DFT results

PBE gives HfSiO4 (F-43m) (+1% biaxial strain in the (111) plane) a lowest optical phonon at the zone centre (negative if imaginary) of 70.42 cm⁻¹ and a mean electronic relative permittivity of 2.236. Experiment gives unstrained HfSiO4 (phase not stated) an electronic permittivity of 3.8.
LDA gives PtNa2 (P63/mmc) (+0.5% biaxial strain in the (10-10) plane) a lowest optical phonon at the zone centre (negative if imaginary) of -52.06 cm⁻¹.
PET-MAD-S 1.6+D3(BJ) (machine-learned potential) gives platinum(IV) sulfide (P-3m1) (remark: doubtful: it relaxed to a cell whose proportions differ from the given one's by over 8%) a lowest optical phonon at the zone centre (negative if imaginary) of 304.3 cm⁻¹.
PET-MAD-S 1.6 (machine-learned potential) predicts that GaCuSTe (R3m) (-1% uniaxial strain along [0001]) has a lowest optical phonon at the zone centre (negative if imaginary) of 52.68 cm⁻¹.
PBEsol predicts that L12 Pt3Fe (Pm-3m) (remark: not the ground state) has a lowest optical phonon at the zone centre (negative if imaginary) of 109.9 cm⁻¹.
r2SCAN predicts that AuCu3-type Sn3Y (-1.2% uniaxial strain along [111]) has a lowest optical phonon at the zone centre (negative if imaginary) of 63.08 cm⁻¹.
PET-OMAD-S+D3(BJ) (machine-learned potential) predicts that NbGaS4 (P2/m) has a lowest optical phonon at the zone centre (negative if imaginary) of -103.0 cm⁻¹.
PBEsol gives a sheet of ZrSSe (on the lattice of SnSSe) a lowest optical phonon at the zone centre (negative if imaginary) of 113.1 cm⁻¹.
PBEsol gives MgO (Fm-3m) (+1% uniaxial strain along [111]) a lowest optical phonon at the zone centre (negative if imaginary) of 385.9 cm⁻¹, a mean electronic relative permittivity of 3.174, a long-wavelength refractive index (mean over directions) of 1.782 and a birefringence (extraordinary less ordinary index) of 0.005. In experiments on unstrained MgO (Fm-3m), the refractive index is 1.74 (mean index). In experiments on unstrained MgO (cubic, Fm-3m), the electronic permittivity is 2.964.
PBE predicts that ordered Hg0.5Zn0.5Te (P3m1) (+1% uniaxial strain along [0001]) has a lowest optical phonon at the zone centre (negative if imaginary) of 18.50 cm⁻¹.
r2SCAN gives NbTiSr2O6 (P4/mmm) (-3% biaxial strain in the (001) plane) a lowest optical phonon at the zone centre (negative if imaginary) of -148.7 cm⁻¹.
PET-MAD-S 1.6 (machine-learned potential) predicts that TlKTe (Pnma) has a lowest optical phonon at the zone centre (negative if imaginary) of 19.97 cm⁻¹.